Computed values

Within DFT (LDA), RbBr (#221) (+1% (001) biaxial strain) is found to have a strain energy of 0.955 meV per atom and an average in-plane stress (σ_xx + σ_yy)/2 (tensile > 0) of 0.487 GPa. Within MACE-MPA-0+D3(BJ) (machine-learned potential), Al3P2As (P3m1) (-2.4% uniaxial strain along [0001]) is found to have a strain energy of 5.299 meV per atom and a σ (uniaxial, tension positive) of -3.344 GPa. Ni8FeMn7 (#69) (-1% axial strain in the [100] direction) was studied in PET-OMat-S (machine-learned potential) (remark: doubtful: it relaxed to a cell whose proportions differ from the given one's by over 8%), where its strain energy equals 0.154 meV per atom and its σ (uniaxial, tension positive) equals -0.408 GPa. Within PET-OMat-S (machine-learned potential), Sr2HfTaO6 (P4/mmm) (+2.25% shear strain between [001] and [110]) is found to have a strain energy of 1.233 meV per atom and a σ_shear of 1.277 GPa. In6P5As (Pm) (+1% biaxial strain in the (001) plane) was studied in DFT-PBEsol, where its strain energy equals 2.107 meV per atom and its average in-plane stress (σ_xx + σ_yy)/2 (tensile > 0) equals 1.308 GPa. Ge2SiC (#156) (+1.5% (0001) biaxial strain) was studied in DFT-PBE, where its strain energy equals 4.474 meV per atom and its average in-plane stress (σ_xx + σ_yy)/2 (tensile > 0) equals 2.880 GPa. Within rigid-ion Morse (force field), ordered Ge0.5Si0.5O2 (#65) (+2% uniaxial deformation along [100], cell otherwise fixed) is found to have a strain energy of 4.794 meV per atom and a σ (uniaxial, tension positive) of 8.363 GPa. Within MACE-MPA-0 (machine-learned potential), Sn8AuPd (#21) (+1.6% uniaxial deformation along [010], cell otherwise fixed) is found to have a strain energy of 1.443 meV per atom and a σ (uniaxial, tension positive) of 1.109 GPa.